1. fcc Cu Σ5 (310)[001] symmetric tilt grain boundary with Cl segregant, GB solute coverage = 1.24 atoms nm⁻²: RPBE (remark: the same calculation in r2SCAN missed its lab check) segregation energy at the most stable site, relative to the most stable site in bulk Cu (negative = bound) -1.06 eV
2. Mn diffusion along the coincidence interface of Cu(111) with Ti-terminated TiN(111), matched at 4:3 surface cells, rotated by 30°, TiN strained by -2.4% and -2.4%: PBEsol (remark: the same calculation in r2SCAN missed its lab check; an idealized interface; may depend on the cell's width) segregation energy relative to the most stable site in bulk Cu (negative = favourable) -0.08 eV
3. Mn diffusion along the coincidence interface of Cu(111) with β-Si3N4(0001), 9:1 supercell match, relative rotation 0°, with the strain (-0.3% and -0.3%) applied to Si3N4: r2SCAN (remark: this method missed its lab check; an idealized interface) segregation energy relative to the most stable site in bulk Cu (negative = favourable) -0.42 eV